Calculated properties

crystal & space group & theory & result \\
\hline
Mg5RhZn & P4/mmm & AM05 & formation enthalpy -0.1 eV per atom \\
Ta2Mn3Al & P4/mmm & vdW-DF-C09 & magnetic moment per atom 0.4 Bohr magnetons per atom \\